First-principles data

| crystal | symmetry | functional | result |
|---|---|---|---|
| monoclinic CoNiAs₄ | P2/m | r2SCAN | second-order elastic constant C46 2.0 GPa |
| CuAgAl2 | Cmcm | r2SCAN | K0 105 GPa |
| hexagonal Zr₄AuInC₂ | P6̄m2 | r2SCAN | product of resistivity and electron mean free path along the least favourable axis 64.2 ×10⁻¹⁶ Ω m²; spin polarisation of the current 5 % |
| Hf3CoRu2 | P4/mmm | r2SCAN | g(EF) 0.38 per eV per atom |
| orthorhombic Li₆Sr₃Nb₂O₁₁ | Pmma | r2SCAN | G-modulus 57.8 GPa; E 146 GPa; Poisson's ratio 0.26; theoretical density 4.33 g/cm³; incompressibility K 101 GPa; universal elastic anisotropy index 0.10 |
| Li4CoCrO6 | C2 | HSE06 | largest absolute integrated magnetization in any Cr atomic sphere 1.65 μB; largest absolute integrated magnetization in any Co atomic sphere 0.99 μB |
| defect chalcopyrite cadmium aluminum selenide | I4̄ | r²SCAN+rVV10 | electric field gradient (EFG) Vzz at cadmium nuclei 2.90 ×10²¹ V/m²; cadmium electric field gradient (EFG) asymmetry parameter 0.00; electric field gradient (EFG) Vzz at selenium nuclei -13.1 ×10²¹ V/m²; selenium electric field gradient (EFG) asymmetry parameter 0.41 |
| monoclinic Na₃Ca₂TaS₆ | C2/m | r2SCAN | absolute value of the nuclear quadrupole coupling constant of tantalum 377 MHz; frequency of the uppermost Ta NQR line 79.4 MHz |